Computed values

According to MACE-MPA-0 (machine-learned potential), CaMgS₂ (space group R3̄m) (on the lattice of SrMgS2) has a bulk modulus of 41 GPa.